Calculated properties

When ZrSiC2 [R3m] (+3% biaxial strain in the (0001) plane) is calculated with PBE0, the calculated band gap is 2.6 eV. When L12 Pt₃Sn [Pm3̄m, cubic] is calculated with DFT-PBE, the lowest optical phonon at the zone centre (negative if imaginary) is 83.46 cm⁻¹. When B2 C1 Ge1 Pb1 [Ima2, orthorhombic] (at 3 GPa) is calculated with DFT-PBEsol, the longest distance from Ge to its first shell of neighbours is 2.195 Å and the change in volume is -4.232 %. We ran GFN1-xTB (tight binding) on C1 Ge4 Si3 Sn2 [R3m, rhombohedral] and found that its volume is 22 Å³/atom. When Fe1 Ge1 Ti1 [Ima2, orthorhombic] is calculated with DFT-PBE, the largest spin moment on one atom is 1.310 μB. We ran DFT-PBEsol on Ni2InBi [P4mm] (remark: without LO-TO splitting) and found that its highest zone-center phonon is 212 cm-1. When Ca1 Cu2 O2 [I4₁/amd, tetragonal] (-0.8% uniaxial strain along [110]) is calculated with DFT-r2SCAN, the energy relative to the unstrained cell is 0.234 meV/atom and the uniaxial stress, positive in tension is -0.516 GPa. We ran PET-OMat-S (machine-learned potential) on O5 Sn1 W1 [Pmn2₁, orthorhombic] (-1.5% biaxial strain in the (010) plane) (remark: doubtful) and found that its energy relative to the unstrained cell is 8.054 meV/atom and its mean in-plane stress, positive in tension is -5.963 GPa. We ran DFT-PBE on O3 Sn1 Sr1 [Cmcm, orthorhombic] and found that its static dielectric constant is 13. In experiments on O3 Sn1 Sr1 (perovskite, Pnma), the static permittivity is 18 (ceramic, 293 K, at 1 MHz). We ran DFT-PBEsol on CdSnN2 [R3m] (at 3 GPa) and found that its density of states within about 0.2 eV of the Fermi level is 0.157 states/eV per atom and its mean Fermi velocity is 1.911 10⁵ m/s. We ran DFT-PBE on BaZrO2 [R3m] (-2% uniaxial strain along [0001]) (remark: doubtful) and found that its density of states within about 0.2 eV of the Fermi level is 0.290 states/eV per atom. When Ba2SnTiO6 [P4mm] (+4.5% shear strain between [001] and [100]) is calculated with HSE03, the calculated band gap is 3.8 eV.